Simulation summary

[r2SCAN+rVV10] a shorted capacitor of wurtzite Al0.86Sc0.14N (0001) between Ta(111) electrodes, 8 cation planes thick, ordered alloy with zigzag chains of the rarer cation, bcc Ta strained to fit the film, abrupt single-domain model, at the interface that the polarization points toward (remark: not checked against measurements; an electrode reconstructed): surface density of contacts between the film's N and the electrode's Ta = 4.9 per nm², d_min(N_film–Ta_electrode) = 2.46 Å, mean contact distance d(N_film–Ta_electrode) = 2.47 Å, surface density of contacts between the film's Al and the electrode's Ta = 24.6 per nm², d_min(Al_film–Ta_electrode) = 2.64 Å, mean contact distance d(Al_film–Ta_electrode) = 2.91 Å